Simulation summary

adsorbed CHCHCHCHC splitting into adsorbed CHCHC and C$_{2}$H$_{2}$ on the C54-TiSi$_{2}$(131) slab (Si/Ti-terminated, axes a < b < c) by harmonic transition-state theory on rev-vdW-DF2 (remark: this method missed its lab check on barriers; the barrier may be too low, as DFT didn't follow the whole path) -> base-10 logarithm of the forward reaction rate constant in s⁻¹ at 200 °C 0.8, base-10 logarithm of the forward reaction rate constant in s⁻¹ at 300 °C 3.0, base-10 logarithm of the forward reaction rate constant in s⁻¹ at 400 °C 4.5, log10 of the reverse rate constant in s⁻¹ at 300 °C, per site at unit coverages 1.8